DFT results

compound & space group & system & theory & remark & result \\
\hline
atomic hydrogen on the bare Mo(110) surface & - & coverage 0.89 per nm² & r²SCAN+rVV10 & - & shortest bond from adsorbate H to surface Mo 1.93 Å \\
zinc-blende AlAs & #216 & Sn dopant on an As site (SnAs) & DD-RSH-CAM & this method missed its lab check on levels & zero phonon line (electron capture at charge 0) 1.30 eV; relaxation energy (electron capture at charge 0) 0.34 eV; mean phonon energy (electron capture at charge 0) 39 meV; lower bound on the Huang Rhys factor (electron capture at charge 0) 8.8; classical barrier to nonradiative capture (electron capture at charge 0) 0.66 eV; emission peak if radiative (electron capture at charge 0) 0.96 eV \\